{"formula": "HgZn2Te3", "sg": "#9", "xc": "DD-RSH-CAM with spin-orbit coupling", "calculated band gap E_g [eV]": 1.41}
{"formula": "AgZnGaS3", "sg": "Cm", "xc": "Boltzmann equation in r²SCAN+rVV10", "proportion of κ_lat due to interband phonon tunnelling at 300 K (r2SCAN with vdW interactions) [%]": 3.41, "κ_L anisotropy (max/min) at 300 K from the r²SCAN phonon BTE": 1.35, "300 K lattice thermal conductivity (LTC) in the lowest-κ direction from r2SCAN Boltzmann transport calculations [W m-1 K-1]": 2.69, "mean fractional phonon linewidth ⟨Γ/ω⟩ at T = 300 K from vdW-corrected r²SCAN [%]": 2.6, "average κ_L at 300 K (BTE, r2SCAN) [W m-1 K-1]": 3.06}
{"formula": "La2MgMnO6", "sg": "#148", "case": "gap: HSE06, wavelength: 193, thickness: 500", "xc": "r²SCAN+U with independent particles and HSE06's gap, where absorption reaches 1 per μm", "remark": "by direct transitions alone, 0.26 eV above the indirect gap", "photon energy at which the absorption coefficient reaches 1 μm⁻¹ [eV]": 4.29}
{"formula": "Cd3ZnS4", "sg": "#215", "xc": "r²SCAN+rVV10", "modulus of elasticity in shear [GPa]": 19, "modulus of elasticity in tension [GPa]": 53}
{"formula": "gallium(III) telluride (Ga2Te3)", "sg": "#9", "xc": "HSE06+D3", "ΔE_f [eV atom⁻¹]": -0.38, "observed": "Ga2Te3 (F-43m): formation enthalpy = -193 kJ/mol (298 K, calorimetry)"}
{"formula": "Sr2Mn2Sb2O", "sg": "#194", "xc": "r²SCAN+rVV10", "ρ_calc [g/cm3]": 5.24, "ΔE vs. competing phases [meV per atom]": -18, "cohesive energy [eV atom⁻¹]": 4.11}
{"formula": "Lu2ZrO5", "sg": "Cmcm", "xc": "DFT-HSE06", "calculated minimum direct energy gap [eV]": 5.97, "calculated band gap including spin-orbit coupling [eV]": 5.78}
{"formula": "barium manganate(V) (Ba3Mn2O8)", "sg": "#166", "case": "temperature: 100, grain: 150", "xc": "DFT-r2SCAN", "remark": "without scattering by spins", "κ_L along the highest-κ direction at 100 K (r2SCAN, BTE) [W m-1 K-1]": 3.19, "lattice contribution to the thermal conductivity at 100 K (directional average, single isotope per element, r2SCAN + BTE) [W m-1 K-1]": 2.72, "lattice contribution to the thermal conductivity along a at 100 K (Boltzmann transport, r2SCAN functional) [W m-1 K-1]": 2.47, "κ_L along b at 100 K (r2SCAN, phonon BTE) [W m-1 K-1]": 2.47, "κ_L along c at 100 K (r2SCAN-BTE) [W m-1 K-1]": 3.19}